Simulation summary

HSE06 with independent particles run on CaMnSi₂O₆ (space group C2/c) finished: HSE06 Abbe number = 65.8, ion-clamped IPA dielectric constant computed on HSE06 bands = 2.83, optical absorption coefficient at 193 nm (HSE06 bands) = 3.47 per μm
HSE06 with independent particles run on Ba2HfTiO6 (space group P4/mmm) finished: HSE06 Abbe number = 27.0, ion-clamped IPA dielectric constant computed on HSE06 bands = 4.40, optical absorption coefficient at 193 nm (HSE06 bands) = 43.84 per μm
HSE06 with independent particles run on Ti₃Sn₇O₂₀ (space group Cmmm) finished: HSE06 Abbe number = 28.4, ion-clamped IPA dielectric constant computed on HSE06 bands = 4.11, optical absorption coefficient at 193 nm (HSE06 bands) = 47.43 per μm
HSE06 with independent particles run on wurtzite-stannite Cu₂MgSiS₄ finished: HSE06 Abbe number = 17.5, ion-clamped IPA dielectric constant computed on HSE06 bands = 5.36, optical absorption coefficient at 248 nm (HSE06 bands) = 50.59 per μm
HSE06 with independent particles run on SrSmCoO4 (space group I4mm) finished: HSE06 Abbe number = 17.3, ion-clamped IPA dielectric constant computed on HSE06 bands = 4.51, optical absorption coefficient at 193 nm (HSE06 bands) = 30.03 per μm
HSE06 with independent particles run on TlFeF6 (space group R-3) finished: HSE06 Abbe number = 34.7, ion-clamped IPA dielectric constant computed on HSE06 bands = 2.35, optical absorption coefficient at 193 nm (HSE06 bands) = 31.45 per μm
HSE06 with independent particles run on Mg₃NiO₄ (space group Pm3̄m) finished: HSE06 Abbe number = 42.8, ion-clamped IPA dielectric constant computed on HSE06 bands = 3.25, optical absorption coefficient at 248 nm (HSE06 bands) = 0 per μm
HSE06 with independent particles run on MoF₃ (space group R3̄c) finished: HSE06 Abbe number = 37.7, ion-clamped IPA dielectric constant computed on HSE06 bands = 2.58, optical absorption coefficient at 193 nm (HSE06 bands) = 6.374 per μm